{"compound": "YMo2Mn", "space_group": "P4/nmm", "method": "r2SCAN", "formation enthalpy [eV atom⁻¹]": 0.18}
{"compound": "orthorhombic Pd₂FeMn", "space_group": "Cmmm", "method": "r2SCAN", "formation enthalpy [eV atom⁻¹]": -0.27}
{"compound": "Ca3Sc", "space_group": "P4/mmm", "method": "r2SCAN", "formation enthalpy [eV atom⁻¹]": 0.20}
{"compound": "CsCl-type RuSi", "space_group": "Pm-3m", "lab value": "RuSi (phase not stated): formation enthalpy -84.5 kJ/mol (298 K)", "method": "r2SCAN", "formation enthalpy [eV atom⁻¹]": -0.64}
{"compound": "Ca2Ru2O7", "space_group": "Fd-3m", "method": "r2SCAN", "formation enthalpy [eV atom⁻¹]": -1.97}
{"compound": "hexagonal TlFeO₄C", "space_group": "P6₃", "method": "r2SCAN+U", "formation enthalpy [eV atom⁻¹]": -1.47}
{"compound": "trigonal K₂Fe₅Ge₆O₂₂H₃", "space_group": "P3", "method": "r2SCAN+U", "formation enthalpy [eV atom⁻¹]": -1.75}
{"compound": "triclinic MoCuO₃", "space_group": "P-1", "method": "r2SCAN", "formation enthalpy [eV atom⁻¹]": -1.61}
{"compound": "tetragonal ZrZnN", "space_group": "P4/nmm", "method": "r2SCAN", "formation enthalpy [eV atom⁻¹]": -1.07}
{"compound": "trigonal SnPdFe₂", "space_group": "P3m1", "method": "r2SCAN", "formation enthalpy [eV atom⁻¹]": -0.20}
{"compound": "tetragonal Mn₂SmGe₂", "space_group": "I4/mmm", "method": "r2SCAN", "formation enthalpy [eV atom⁻¹]": -0.62}
{"compound": "LiCa6Ni5N6", "space_group": "P2/m", "method": "r2SCAN", "formation enthalpy [eV atom⁻¹]": -0.78}
{"compound": "monoclinic ZnCuMnP₂", "space_group": "Pm", "method": "r2SCAN+rVV10", "formation enthalpy [eV atom⁻¹]": -0.17}
{"compound": "monoclinic Ga₂GeTe₄", "space_group": "P2₁", "method": "r2SCAN+rVV10", "formation enthalpy [eV atom⁻¹]": -0.27}
{"compound": "monoclinic Nb₂RuSr₂KO₉", "space_group": "P2/m", "method": "PBEsol", "formation enthalpy [eV atom⁻¹]": -2.54}
{"compound": "CeTaN3", "space_group": "Pnma", "method": "B3LYP", "formation enthalpy [eV atom⁻¹]": -1.33}
{"compound": "tetragonal Ni₄SrSi", "space_group": "P4₂/mnm", "method": "r2SCAN", "formation enthalpy [eV atom⁻¹]": -0.24}
{"compound": "Mo16Co13Si19", "space_group": "Amm2", "method": "r2SCAN", "formation enthalpy [eV atom⁻¹]": -0.40}
{"compound": "tetragonal Ca₂B₆O₁₁", "space_group": "P4bm", "lab value": "Ca2B6O11 (phase not stated): formation enthalpy -1290 kcal/mol (single crystal, 298 K)", "method": "r2SCAN", "formation enthalpy [eV atom⁻¹]": -2.72}
{"compound": "orthorhombic Fe₃Lu₂Si₄", "space_group": "Cmcm", "method": "r2SCAN", "formation enthalpy [eV atom⁻¹]": -0.55}
{"compound": "orthorhombic TiPb₂O₅", "space_group": "Immm", "method": "r2SCAN+rVV10", "formation enthalpy [eV atom⁻¹]": -1.72}
{"compound": "trigonal Ge₂TaSe₄", "space_group": "P-3m1", "method": "r2SCAN+rVV10", "formation enthalpy [eV atom⁻¹]": -0.50}
{"compound": "tetragonal Sn₃Mg₅Ge₂P₁₀", "space_group": "I-4", "method": "r2SCAN", "formation enthalpy [eV atom⁻¹]": -0.41}
{"compound": "orthorhombic Ni₃BiO₆", "space_group": "Pnma", "method": "r2SCAN+U+rVV10", "formation enthalpy [eV atom⁻¹]": -1.03}
{"compound": "orthorhombic Pt₂CaSi", "space_group": "Cmcm", "method": "r2SCAN", "formation enthalpy [eV atom⁻¹]": -0.96}
{"compound": "rhombohedral ZrCu₄O₄", "space_group": "R-3m", "method": "r2SCAN", "formation enthalpy [eV atom⁻¹]": -1.30}
{"compound": "triclinic BPTeSe₃", "space_group": "P1", "method": "r2SCAN+rVV10", "formation enthalpy [eV atom⁻¹]": 0.01}
{"compound": "orthorhombic InNiLa₂O₆", "space_group": "Pmn2₁", "method": "r2SCAN+U", "formation enthalpy [eV atom⁻¹]": -2.65}
{"compound": "LiBO2", "space_group": "Pca21", "lab value": "LiBO2 (P21/c): formation enthalpy -1032.2 kJ/mol, or -2.6745 eV/atom (298.15 K)", "method": "r2SCAN", "formation enthalpy [eV atom⁻¹]": -2.56}
{"compound": "FeRu", "space_group": "P63/mmc", "method": "r2SCAN", "formation enthalpy [eV atom⁻¹]": 0.13}
{"compound": "orthorhombic Cd₃Pr₂Sb₄", "space_group": "Pnma", "method": "r2SCAN+rVV10", "formation enthalpy [eV atom⁻¹]": -0.66}
{"compound": "orthorhombic VTiZrO₆", "space_group": "Pca2₁", "method": "r2SCAN+U", "formation enthalpy [eV atom⁻¹]": -3.18}